Simulation summary

We ran HSEsol on the (11-20) surface of intermetallic Ru2Co3Ni in P3m1 (7.8 Å film) and found that its largest spin moment on one atom is 2.159 μB.